Simulation summary

Formula & Space group & Case & Method & Remark & Result \\
\hline
aqueous oxidation of the Ge-Ge bond of GeH3-GeH3 (a cluster model of germanium) by H2O2 with HF & - & one-step oxidation mechanism, with 3 additional explicit waters, etchant as a preformed complex at 1 M & r²SCAN-D4/SMD//B3LYP-D4 & this method missed its lab check & ΔG of the reactant complex vs. separated reactants (25 °C) 26.0 kJ mol⁻¹; transition-state Gibbs free energy relative to separated reactants, formation of 2 Ge-O bonds with Ge-Ge and O-O cleavage and H transfer at 25 °C 105.8 kJ mol⁻¹; free energy of the product complex with respect to the isolated reactants at 25 °C -335.4 kJ mol⁻¹ \\
the reaction Mo2N(s) + NH3(g) → 2 MoN(s) + 3/2 H2(g) & - & - & r²SCAN+rVV10//rev-vdW-DF2 & not checked against measurements & electronic energy of reaction -0.24 eV; thermodynamic driving force as ΔG of reaction at 200 °C, each gas at 1 bar -0.60 eV; thermodynamic driving force as ΔG of reaction at 300 °C, each gas at 1 bar -0.61 eV; thermodynamic driving force as ΔG of reaction at 400 °C, each gas at 1 bar -0.63 eV \\
pristine Mo(100) after an uptake of 2.5 S atoms nm⁻² & - & recoil ejection of Mo from the surface, Mo launched straight out along the surface normal, E$_{recoil}$ = 7.046 eV, 9×Mo-Mo + 1×Mo-S bonds, 0.98 Å under the highest atom, A = 0.79 nm², T = 0 K, one run & r²SCAN molecular dynamics & - & PE gain (t = 162.98 fs) 5.93 eV; PE gain (t = 209.69 fs) 6.20 eV; PE gain (t = 260.65 fs) 6.26 eV \\
amorphous In-Ga mixed oxide with a molar In-to-Ga ratio of 1:1 & - & O atom (bonded to 1 In and 2 Ga; 3.42 Å from the defect) at interstitial H (charge +1; as a hydroxyl; nearest metals Ga at 2.3 Å, Ga at 2.4 Å, Ga at 2.7 Å, Ga at 2.8 Å and In at 2.9 Å) & r2SCAN & not checked against measurements; a learned potential made the glass; without the cell's charged background, about 0.2 eV higher per unit of positive charge; with the core hole its sign may differ & initial-state O 1s core-level binding energy shift relative to the O average in the defect-free film 0.03 eV; O 1s binding energy shift without final-state effects, relative to the same atom in the absence of the defect 0.06 eV \\
surface step CpAlH2(a) → AlH$_2$(a) + Cp(a) on a RuAl(110) slab terminated by both Al and Ru & - & - & harmonic transition-state theory on RPBE//rev-vdW-DF2 & an adsorbate's ring lies on the surface, and has nearly left its metal; only an estimate, as no saddle converged; further bonds break past the saddle & log₁₀ of the forward rate constant k$_f$ (s⁻¹) at 200 °C 6.1; log₁₀ of the forward rate constant k$_f$ (s⁻¹) at 300 °C 7.6; log₁₀ of the forward rate constant k$_f$ (s⁻¹) at 400 °C 8.6 \\
amorphous Al2O3 on amorphous SiO2 & - & O atom (bonded to 3 Al at 1.73 to 1.88 Å; 3.7 Å from the defect's centre; 5.4 Å into the amorphous Al2O3 from the other interface) at an O vacancy (charge 0; 4.4 Å into the amorphous Al2O3 from the interface) in a stack & r²SCAN ΔSCF on HSE06 geometries & atoms' shifts narrowly missed their lab check; one small model of the interface; includes a wider rearrangement of the stack; atoms move off their sites & O 1s core-level shift relative to the same atom in the defect-free structure 0.74 eV \\
amorphous Ga-Zn mixed oxide with a molar Ga-to-Zn ratio of 1:5 & - & Zn atom (bonded to 4 O; 3.09 Å from the defect) at an O vacancy holding one H (charge -1; as H on metal; the missing O was bonded to 4 Zn; nearest metals Zn at 1.6 Å, Zn at 1.8 Å, Zn at 2.1 Å, Zn at 2.3 Å and Zn at 3.1 Å) & r2SCAN & not checked against measurements; a learned potential made the glass; it may ionize in a larger cell; metals trap two of the electrons, and in HSE06 such forms are almost never as stable as charge +1; without the cell's charged background, about 0.2 eV higher per unit of positive charge; with the core hole its sign may differ & initial-state Zn 1s core-level binding energy shift relative to the Zn average in the defect-free film 0.55 eV; Zn 1s binding energy shift without final-state effects, relative to the same atom in the absence of the defect -0.01 eV \\
ordered Mg$_{0.25}$Zn$_{0.75}$Se & P$\bar{4}$3m & silicon at the selenium position, chemically ordered alloy & r²SCAN with HSE06 band edges & a charge may not be stable; the host's gap may be too narrow & ε(+1/+2) − E$_v$ 0.70 eV; E$_c$ − ε(+1/+2) 1.94 eV; ε(0/+1) − E$_v$ 0.78 eV; E$_c$ − ε(0/+1) 1.86 eV; ε(-2/-1) − E$_v$ 2.54 eV; E$_c$ − ε(-2/-1) 0.10 eV \\
GaN(0001) with every outermost Ga singly capped (OH:H$_2$O = 3:1), after adsorptive uptake of 7.6 HCl nm⁻² & - & 1.05 nm² surface cell & r²SCAN+rVV10 & a rebuilt layer, which a real surface needn't reach; the polar slab has an unscreened field; the starting surface has a lower form & initial mean Bader charge on lifted surface Ga with 2 bonds to added Cl 1.74 e; mean Bader charge on the modified surface, lifted Ga bonded to 2 added Cl 1.94 e \\
aluminum arsenide & F$\bar{4}$3m & sheared along [$\bar{1}$$\bar{1}$2] on (111), cell otherwise free to relax & r2SCAN & this method missed its lab check; in r2SCAN an instability sets in before the peak & theoretical shear strength at the first true-stress peak 12.5 GPa; ratio of ideal shear strength to shear modulus 0.344 \\
O-site F dopant in amorphous InGaZnO (In/Ga/Zn = 1/1/4) & - & threefold O site in the pristine host, with Ga at 1.82 Å and Zn at 1.89 and 1.92 Å & r2SCAN & a learned potential made the glass; not checked against measurements; one site in one model & Fermi level, counted upwards from the conduction band minimum, at which the ion takes two electrons and parts into a neutral O vacancy and a distant ion (charge +1) 0.59 eV \\
first transition state in the aqueous cleavage of the Si-H bond of Si(OH)3-H by acid hydrolysis with H3O⁺ & - & 3 further explicit waters, etchant at 1 mol/L, associative path; at this point: Si-O forms and H transfer & ωB97M-V/SMD//B3LYP-D4 & - & Wiberg index of the scissile Si–H bond to the leaving group 0.85; IAO net charge q(Si) of the central atom 1.68 e; IAO atomic charge on the departing H atom -0.20 e; bond order (Wiberg) of the nascent Si–O bond 0.10 \\
clean (001)-oriented monoclinic HfO$_2$ surface & - & C atom (bonded to O, and to O and Hf of the surface) of intact adsorbed CO, coverage = 0.95/nm2 & HSE06 ΔSCF on r²SCAN+rVV10 geometries & its lab check passed, but had no case like this; the surface is metastable, as it has a lower form; a bond of the surface opens; less sure, as electrons probably drifted into a level that the hole pulls down & C 1s BE (vs. E$_{vac}$ of the adsorbate-free surface, one-point calibration to experiment) 293.49 eV \\
In-Ga-Zn oxide (amorphous, 10:1:1 metal atomic ratio) & - & O atom (bonded to 3 In and 1 Zn at 2.03 to 2.37 Å), defect-free, melt-quenched sample 5 & HSE06 on r²SCAN geometries & such values missed their lab check; a learned potential made the glass & ¹⁷O quadrupolar coupling constant C_Q 2.55 MHz \\
otherwise uncovered Si$_{0.5}$Ge$_{0.5}$(001)-2×1, commensurate with the silicon lattice at −2.0% strain & - & reaction In(CH3)2* → InCH3* + CH3* (decomposition of an adsorbed fragment; the group's CH3 moves to a surface Si atom that is three or more bonds from its site, and its In atom bonds to a surface Si atom that is two bonds from its site) at the two atoms of one dimer (Si-In(CH3)2 and Si-CH3), 2.36 nm² surface cell & r²SCAN+rVV10 & one random arrangement of the alloy & R(C-Si) in the transition-state geometry, new bond 2.78 Å; R(In-Si) in the transition-state geometry, new bond 3.65 Å; R(In-C) in the transition-state geometry, bond broken 2.26 Å; lower-bound estimate of the transition structure's imaginary frequency 65 cm-1 \\
Br atom transfer from adsorbed SiBr$_3$CH$_3$ to the Si-terminated Mo$_5$Si$_3$(110) surface, leaving SiBr$_2$CH$_3$* & - & - & r²SCAN+rVV10//rev-vdW-DF2 & the same calculation in rev-vdW-DF2 missed its lab check; an adsorbed state has a lower form, perhaps behind a barrier; DFT didn't follow the whole path & energy barrier for the surface reaction from the adsorbed initial state 0.50 eV \\
SiGe (F-43m) with V on 6.25% of the Si sites (1.5×10²¹ cm⁻³) & - & ordered alloy, periodic array of neutral dopants, at the undoped r2SCAN lattice, no spin-orbit coupling & HSE06 on r²SCAN geometries & not checked against measurements & calculated E$_g$ (undoped host) 1.091 eV \\
decomposition of adsorbed CH$_2$C to adsorbed CH$_2$ and adsorbed atomic carbon on Al-terminated Ni$_2$Al$_3$(10$\bar{1}$1) & - & - & harmonic transition-state theory on r²SCAN+rVV10//rev-vdW-DF2 & the same calculation in rev-vdW-DF2 missed its lab check on barriers & log₁₀ of the forward rate constant k$_f$ (s⁻¹) at 200 °C -5.5; log₁₀ of the forward rate constant k$_f$ (s⁻¹) at 300 °C -2.2; log₁₀ of the forward rate constant k$_f$ (s⁻¹) at 400 °C 0.2; log10 of the site-normalized backward rate constant in s⁻¹ at unit coverages, 300 °C -6.6 \\
α-cristobalite SiO$_2$(101) surface with 4.9 single silanol groups per nm² & - & Mn atom (in C3MnO3; bonded to 3 C, and to 2 O of the surface) of the adsorbed product of the step O-H* + Mn(MeCp)(CO)3 → O-Mn(CO)3* + MeCpH, coverage = 0.61/nm2 & r²SCAN ΔSCF on r²SCAN+rVV10 geometries & its lab check passed, but had no case like this; its calibration, in a metal, may not carry over; the product may have lower forms; less sure for a transition metal in a compound & Mn 2p3/2 BE (vs. E$_{vac}$ of the adsorbate-free surface, one-point calibration to experiment) 646.81 eV \\
protonolysis reaction SiHI$_2$OH(g) + H$_2$O(g) → SiI$_2$(OH)$_2$(g) + H$_2$(g) & - & - & ωB97M-V//ωB97X-D3(BJ) & this method missed its lab check on activation energies & ΔH‡ (298 K, singlet path, vs. separated reactants) 126.2 kJ mol⁻¹ \\
bare θ-TaN(0001), ending in Ta & - & C atom (in C3H7O; bonded to 3 H and C; one of 2 alike) of reacted iPrOH (split into C3H7O (on Ta) and H (on Ta)), coverage = 1.12/nm2 & r²SCAN+rVV10 & the surface is metastable, as it has a lower form; other products may be lower & C–H bond length 1.09 Å; C–C bond length 1.51 Å; height above the topmost non-hydrogen atom of the adsorbate-free surface 3.4 Å \\
the gas-phase protolysis Hf(CH3O)2Cl2 + CH3OH → Hf(CH3O)3Cl + HCl & - & - & PBE0-D3(BJ)//ωB97X-D3(BJ) & the same calculation in ωB97M-V missed its lab check on transition metals' reaction enthalpies & heat of reaction ΔH at 298 K 27.9 kJ mol⁻¹ \\
a shorted capacitor of polar (Pca21) Hf0.5Zr0.5O2 (111) between Ir(111) electrodes & - & 6 cation planes thick, ordered alloy, fcc Ir strained to fit the film, abrupt single-domain model, polarization counted from cubic fluorite, with 1/2 O added and 1/2 H added for each outermost cation at its top interface, polarized away from the top interface & RPBE on r²SCAN+rVV10 geometries & the same calculation in HSE06 missed its lab check & electron Schottky barrier height with polarization pointing away from the interface 2.32 eV; electron injection barrier at the electrode to which the polarization points 2.09 eV; hole Schottky barrier height with polarization pointing away from the interface 1.82 eV; φ$_{Bp}$ at the interface where P points from the film into the electrode 2.05 eV \\
transition state of the gas-phase protolysis Ru(Me-amd)2(CO)2 + HCOOH → Ru(Me-amd)(HCOO)(CO)2 + HMe-amd & - & singlet path; HMe-amd: N,N'-dimethylacetamidine, Me-amd: N,N'-dimethylacetamidinate & ωB97X-D3(BJ) & - & magnitude of the imaginary vibrational frequency 121 cm-1; net Hirshfeld charge on the first reactant moiety 0.43 e \\
β-Si$_3$N$_4$(0001) surface with 6.0 NH$_2$/nm² and 6.0 NH/nm² & - & reaction N-H* + Al(OMe)3 → N-Al(OMe)2* + MeOH (first ligand exchange), 1.50 nm² supercell & transition-state theory on HSE06-D3(BJ)//r²SCAN+rVV10 & r2SCAN+rVV10 missed its lab check on barriers; a higher saddle may lie on the way; a lower path may exist & decadic logarithm of the unimolecular rate constant (s⁻¹) for reaction of the adsorbed complex at 100 °C -8.5; decadic logarithm of the unimolecular rate constant (s⁻¹) for reaction of the adsorbed complex at 200 °C -4.3; decadic logarithm of the unimolecular rate constant (s⁻¹) for reaction of the adsorbed complex at 300 °C -1.6; decadic logarithm of the unimolecular rate constant (s⁻¹) for reaction of the adsorbed complex at 400 °C 0.2 \\
boron nitride & F$\bar{4}$3m & vacancy–sulfur defect pair (V$_{B}$–S$_{N}$), charge +1, spin 1/2, about Cs symmetry, nucleus: B with 4 N at 1.53 to 1.56 Å, 1.53 Å from the atom with the most spin, mean of 2 alike & HSE06 & may be spin-contaminated; in a test radical the isotropic part was over 25% off the all-electron value & ¹¹B isotropic HFCC -17.8 MHz; b(¹¹B) (A∥ = a + 2b) 2.22 MHz \\
polar orthorhombic (Pca21) Hf$_{0.5}$Zr$_{0.5}$O$_2$ with Ag on 6.25% of the cation sites and compensating vacancies on 4.69% of the O sites & - & no applied stress, one SQS realization with cell contents Hf$_{15}$Zr$_{15}$Ag$_2$O$_{61}$ & r2SCAN & not checked against measurements & VRH bulk modulus 192 GPa; shear modulus (Voigt–Reuss–Hill average) 83 GPa \\
SiO2 on Si(111) & - & Si atom (bonded to 4 Si at 2.36 to 2.53 Å; 4.2 Å from the defect's centre; 7.1 Å into the Si from the interface) at interstitial H (charge -1; 8.5 Å into the Si from the interface) in a stack & HSE06 ΔSCF & atoms' shifts narrowly missed their lab check; one small model of the interface; the frozen core made Si's shifts 12% too large in test molecules & Si 2p core-level shift relative to the same atom in the defect-free structure -0.80 eV \\
Ge dangling bond (backed by two Si and one Ge) with N in place of the Ge near the interface of SiO2 on relaxed Si0.25Ge0.75(001) & - & d$_{int}$ = 0.9 Å (in Si$_{0.25}$Ge$_{0.75}$, from interface #1) & TASK & one site in one model; the same calculation in HSE06 missed its lab check & 0/-2 trap level above the Si$_{0.25}$Ge$_{0.75}$ valence band edge 0.67 eV \\
interstitial H in amorphous In-Nb oxide (In:Nb = 5:1) & - & mean over sites & HSE06 (relaxed in HSE06) + transition-state theory with r²SCAN prefactors & a learned potential made the glass; not checked against measurements & common logarithm of the proton jump frequency in s⁻¹ from one O to another over the lowest barrier, charge state +1, at 100 °C 5.3; common logarithm of the proton jump frequency in s⁻¹ from one O to another over the lowest barrier, charge state +1, at 250 °C 7.4; common logarithm of the proton jump frequency in s⁻¹ from one O to another over the lowest barrier, charge state +1, at 400 °C 8.6 \\
V_O near the interface of orthorhombic HfO$_2$ with its (100) face on amorphous SiO$_2$ & - & layer: amorphous SiO$_2$, distance from interface 1: 1.9 Å, bonded atoms: 2 Si & HSE06 & one site in one model; the defect moves or rebonds away from this site & M$_{tot}$ (spin) for charge state +2 0.00 μB; closest Si–Si distance across the vacancy at charge +2 4.14 Å \\
MgO & Fm-3m & vacancy of Mg, net spin 4 μB at charge +2 and 3 μB at charge +1 & r2SCAN & the spin is unsure; one charge would lose its carrier to a band; depends on the cell's size; such values missed their lab check & emission FWHM at 0 K for electron capture in charge state +2 0.46 eV \\